Simulation summary

Q: What does harmonic transition-state theory on r2SCAN+rVV10//rev-vdW-DF2 give for Cu(cyclo-CCHCHCHCH)* → Cu* + cyclo-CCHCHCHCH* on Cu(111) (remark: the same calculation in rev-vdW-DF2 missed its lab check on barriers)?
A: The lg(k$_{rev}$/s⁻¹) at 300 °C, site-normalised, unit coverages is 12.2.